First-principles data

formula, space group, case, functional, result, measured
ordered Sn0.75Ge0.25O, Cm, -, rev-vdW-DF2, volume 17.1 Å³/atom, -
SrCaZr2O6, P4/mmm, -, GGA-PBEsol, volume 13.9 Å³/atom, -
ZnO, P42/mnm, -, LDA+U, transverse speed of sound in a polycrystal 2.585 km/s; elastic Debye temperature 387.9 K, "ZnO (P63mc): transverse speed of sound 2.84 km/s (293 K); ZnO (wurtzite, P63mc): Debye temperature 416 K (extrapolated to 0 K)"
MgZn3O4, Pmm2, -0.75% biaxial strain in the (001) plane, GGA-PBE, "energy relative to the unstrained cell 0.487 meV/atom; mean in-plane stress, positive in tension -0.774 GPa", -
Ni3InBi, P-6m2, -, MACE-MPA-0 (machine-learned potential), volume 16.8 Å³/atom, -
CoIrSi2, P2_1, -2.4% uniaxial deformation along [001], GGA-PBE, "energy relative to the unstrained cell 3.871 meV/atom; uniaxial stress, positive in tension -4.357 GPa", -
Al2GaAs2P, Cm, +2.4% uniaxial deformation along [100], HSE06@PBE, calculated band gap 1.97 eV, -
Hf2Ti3C2N3, Imm2, (001)-plane biaxial strain: +2%, r²SCAN, "density of states within about 0.2 eV of the Fermi level 0.331 states/eV per atom; mean in-plane stress, positive in tension 11.34 GPa", -
GaS, P63/mmc, -, PBE+D3(BJ), density of states within about 0.2 eV of the Fermi level 0.284 states/eV per atom; mean Fermi velocity 8.320 10⁵ m/s; shear modulus (Hill average) 44.56 GPa; Young's modulus (Hill average) 110.6 GPa, -
MoTiCN, P4/mmm, -, PET-OMat-S (machine-learned potential), elastic constant C44 103.5 GPa; Poisson's ratio (Hill average) 0.311; longitudinal speed of sound in a polycrystal 8.004 km/s; transverse speed of sound in a polycrystal 4.193 km/s; elastic Debye temperature 646.5 K, -
BiYPb2O6, P4/mmm, -, GGA-PBE, volume 16.0 Å³/atom, -
Ba2HfZrO6, P4/mmm, -, r²SCAN, volume 14.7 Å³/atom, -